Computed values

Within r²SCAN, NiPdSe (#62) is found to have a ⟨q_Bader⟩(Ni) of 0.29 e, a ⟨q_Bader⟩(Pd) of 0.00 e and a ⟨q_Bader⟩(Se) of -0.30 e. Within r2SCAN shifted to the HSE06 gap, potassium nitrite (KNO2) (#8) is found to have a direct absorption edge (α = 1 μm⁻¹) of 4.70 eV, a theoretical onset energy in excess of the band gap Eg of 0.16 eV, a direct absorption edge (α = 10 μm⁻¹) of 6.72 eV, a direct absorption coefficient at 589 nm of 0.00 per μm and an ideal solar cell efficiency for a 0.5 μm thick absorber with direct absorption only of 0.0 %. Within r²SCAN, YBi2O4At (#123) is found to have an ab-plane effective electron mass of 0.14 mₑ and an electron effective mass along c of 0.47 mₑ. LuCu2Si2 (#139) was studied in r²SCAN, where its DOS at EF equals 0.19 per eV per atom. Ho2Ru3Ge5 (#72) was studied in r²SCAN, where its worst-axis ρ0λ equals 223 ×10⁻¹⁶ Ω m². Within r2SCAN+rVV10, BaLaSe2F (#129) is found to have an elastic stiffness constant C11 of 92.9 GPa, an elastic stiffness constant C12 of 36.1 GPa, an elastic stiffness constant C13 of 35.1 GPa, an elastic stiffness constant C33 of 64.1 GPa, an elastic stiffness constant C44 of 3.0 GPa and an elastic stiffness constant C66 of 36.8 GPa. YRhGa3Ge (#107) was studied in r²SCAN, where its mean Bader atomic volume of yttrium equals 15.7 Å³, its mean Bader atomic volume of rhodium equals 21.0 Å³, its mean Bader atomic volume of gallium equals 16.8 Å³ and its mean Bader atomic volume of germanium equals 23.0 Å³. Within r²SCAN, Li4CrTi3S8 (Cm) is found to have an electron effective mass m* of 1.20 mₑ. Within HSE, potassium pentafluorobismuthate(III) (K2BiF5) (#62) is found to have a theoretical electronic band gap of 6.19 eV. ScPt2Au (#119) was studied in r²SCAN, where its ωp equals 3.95 eV, its Fermi-surface rms average of vF equals 6.18 ×10⁵ m/s, its interconnect figure of merit ρλ equals 21.1 ×10⁻¹⁶ Ω m², its smallest intraband plasma frequency equals 3.18 eV, its plasma frequency along the direction where it is highest equals 5.17 eV and its figure of merit ρλ along the optimal transport axis equals 13.3 ×10⁻¹⁶ Ω m². Mg2Pd8Sb (C2/m) was studied in r²SCAN, where its dNN(Mg–Pd) equals 2.67 Å, its dNN(Pd–Sb) equals 2.67 Å and its closest Pd–Pd contact distance equals 2.72 Å. Within r²SCAN, Mg2Au3Al2 (#12) is found to have an Al quadrupolar coupling constant CQ (absolute value) of 5.68 MHz and a highest nuclear quadrupole resonance frequency of aluminum of 1.70 MHz. Ag3SnI2F6 (#12) was studied in r²SCAN, where its electron occupation of the 5p subshell per iodine atom equals 5.2, its centroid of the occupied I 5p PDOS (EF = 0) equals -2.10 eV, its electron occupation of the 2p subshell per fluorine atom equals 5.6 and its centroid of the occupied F 2p PDOS (EF = 0) equals -3.81 eV. CuHg2AlTe4 (#31) was studied in r2SCAN+rVV10, where its bulk/shear modulus ratio equals 2.70, its compressional wave velocity equals 3.29 km s⁻¹, its transverse wave speed cT equals 1.64 km s⁻¹, its mean acoustic wave velocity equals 1.84 km s⁻¹, its Debye temperature TD equals 175 K and its theoretical minimum κL equals 0.37 W m-1 K-1. Within r²SCAN, NiPt2 (#14) is found to have an E_f of -0.09 eV atom⁻¹. Within r²SCAN, Ti5Sn2P2 (Cmce) is found to have an electron occupation of the 3d subshell per titanium atom of 3.1, a centroid of the occupied Ti 3d PDOS (EF = 0) of -1.86 eV, an electron occupation of the 5s subshell per tin atom of 1.4, a centroid of the occupied Sn 5s PDOS (EF = 0) of -7.81 eV, an electron occupation of the 5p subshell per tin atom of 3.0 and a centroid of the occupied Sn 5p PDOS (EF = 0) of -2.73 eV.